Computed values

[DFT-PBEsol] tetragonal strontium ruthenium zinc phosphide SrRuZnP (P4/nmm, no. 129): lowest Γ-point phonon frequency excluding acoustic modes (imaginary reported as negative) = 40.77 1/cm
[PET-OMat-S (machine-learned potential)] rhombohedral Ti-Ir-Rh-Al compound TiIr2RhAl4 (R-3m, no. 166) (remark: not the ground state): lowest Γ-point phonon frequency excluding acoustic modes (imaginary reported as negative) = 82.31 1/cm